Computed values

optB86b-vdW predicts that a bilayer of GaSe-type Ga2SeTe (Te-Ga-Ga-Se from the bottom) on ZrSe2 midway between AbC AbbA and AbC BccB stacking (site order bottom to top, uppercase = anion, coherently strained layers) (remark: not checked against measurements; rough, as the gap is nearly or fully closed) has a dipole potential step (upper vacuum relative to lower vacuum) of 26.0 mV.

HSE06-D3(BJ) on r²SCAN+rVV10 geometries gives a bilayer of GaSe-type In2SSe (S-In-In-Se from the bottom) in AbbA AccA stacking (site order: bottom to top, uppercase = anion) (remark: not checked against measurements) a dipole potential step (upper vacuum relative to lower vacuum) of 396.1 mV.

HSE06-D3(BJ) on r²SCAN+rVV10 geometries predicts that a bilayer of GaSe-type Ga2SeTe (Te-Ga-Ga-Se from the bottom) on SnSe2 midway between AbC AccA and AbC BaaB stacking (sites lettered from the bottom, anions in capitals, strained to a common lattice) (remark: not checked against measurements) has a dipole potential step (upper vacuum relative to lower vacuum) of -234.9 mV.

HSE06-D3(BJ) on r²SCAN+rVV10 geometries predicts that a 5-layer stack of H-MoTe2 in AbA CaC BcB CaC AbA stacking (site order: bottom to top, uppercase = anion) (remark: not checked against measurements) has a dipole potential step (upper vacuum relative to lower vacuum) of 0.0 mV and a 2D polarization Pz (+z upward, normal to the layers) of 0.000 pC/m.

rev-vdW-DF2 predicts that a bilayer of GaSe-type GaInSe2 (Se-Ga-In-Se from the bottom) in AbbA BccB stacking (site order: bottom to top, uppercase = anion) (remark: not checked against measurements) has a dipole potential step (upper vacuum relative to lower vacuum) of -394.9 mV, a wavenumber of the rigid-layer shear mode of 13.4 cm^-1 and a rigid-layer LBM frequency of 23.7 cm^-1.

rev-vdW-DF2 predicts that an antiparallel bilayer of GaSe-type AlSe on HfSe2 in AbC CbbC stacking (site order bottom to top, uppercase = anion, coherently strained layers) (remark: not checked against measurements) has a dipole potential step (upper vacuum relative to lower vacuum) of 146.7 mV.

HSE06-D3(BJ) on r²SCAN+rVV10 geometries predicts that a parallel bilayer of GaSe-type InS on ZrSe2 in AbC AbbA stacking (sites lettered from the bottom, anions in capitals, strained to a common lattice) (remark: not checked against measurements) has a dipole potential step (upper vacuum relative to lower vacuum) of -14.3 mV.

HSE06-D3(BJ) on r²SCAN+rVV10 geometries predicts that a bilayer of SnSSe (Se-Sn-S from the bottom) on SnSSe (S-Sn-Se from the bottom) in AbC AcB stacking (sites lettered from the bottom, anions in capitals) (remark: not checked against measurements) has a dipole potential step (upper vacuum relative to lower vacuum) of 3.7 mV.